1. the gas-phase dissociation 1-C4H8 → allyl + CH3, parent molecule: 1-butene, allyl: allyl radical: PBE0-D3(BJ)//ωB97X-D3(BJ) (remark: not checked against measurements) BDE(0 K) 3.04 eV
2. α-quartz SiO2, carbon replacing oxygen next to gallium replacing silicon, charge -1, spin 1, about C1 symmetry, nucleus: O with 2 Si at 1.61 to 1.62 Å, 3.1 Å from the atom with the most spin: r2SCAN on HSE06 geometries ¹⁷O CQ -5.32 MHz, Voronoi spin population of the atom 0.021 electrons
3. aminated monoclinic HfO2(001), with 3.8 bridging NH2 and 3.8 bridging OH per nm², etch step *Hf + *OH + HCl(g) + H2O(g) → *Hf-Cl + H2O(g) + H2O(g) (HCl turning OH into H2O, with H2O as the proton's relay), 1.06 nm² cell: rev-vdW-DF2//r2SCAN+rVV10 (remark: not checked against measurements; a barrierless path may exist; the surface is metastable, as it has a lower form) barrier height measured from the adsorbed state 0.04 eV, saddle-point energy relative to the separated reactants -0.68 eV
4. amorphous oxide of Ga and Zn in the atomic ratio 1:1, O atom (bonded to 2 Ga and 1 Zn; 3.41 Å from the defect) at interstitial H (charge -1; as H on metal; nearest metals Zn at 1.6 Å, Ga at 2.6 Å, Zn at 2.6 Å, Zn at 3.0 Å and Ga at 3.1 Å): LAK on r2SCAN geometries (remark: such values missed their lab check; a learned potential made the glass; usually not the lowest form at this charge; the sign means little, as η is near 1) electric quadrupole coupling constant C_Q of the O-17 nucleus -4.69 MHz
5. bare Rh(111), C atom (in C2H5S; bonded to 3 H and C) of reacted EtSH (split into C2H5S (on Rh) and H (on Rh)), coverage 1.01 per nm²: PBEsol ΔSCF on r2SCAN+rVV10 geometries (remark: not checked against measurements; other products may be lower) core-level C 1s binding-energy shift (relative to C bonded to 3 H and C in gaseous EtSH, after adding the adsorbate-free surface's work function) -0.83 eV
6. Y/Nb co-doped orthorhombic Pbcn HfO2 with 3.12% Y and 3.12% Nb on the cation sites, no applied stress, one SQS realization with cell contents Hf30YNbO64: r2SCAN+rVV10 (remark: not checked against measurements) shortest pseudocubic lattice parameter 4.910 Å, intermediate pseudocubic lattice constant 5.207 Å, largest pseudocubic lattice parameter 5.715 Å
7. hydroxylated wurtzite ZnO(0001), with 5.6 bridging OH per nm², reaction O-H* + WF6 → O-WF5* + HF (first ligand exchange), 1.08 nm² cell: ωB97M-V//r2SCAN+rVV10 (remark: not checked against measurements; a more strongly bound state lies off this path; other bonds change too; the polar slab has an unscreened field) adsorption energy before reaction (negative if bound) -2.96 eV
8. amorphous Ga-Zn oxide (Ga:Zn = 5:1), O atom (bonded to 2 Ga and 1 Zn; 3.13 Å from the defect) at interstitial H (charge -1; as H on metal; nearest metals Ga at 1.5 Å, Ga at 2.0 Å, Ga at 3.2 Å, Zn at 3.3 Å and Ga at 3.6 Å): HSE06 on r2SCAN geometries (remark: such values missed their lab check; a learned potential made the glass; usually not the lowest form at this charge; includes a lasting rearrangement of the glass) electric quadrupole coupling constant C_Q of the O-17 nucleus 4.79 MHz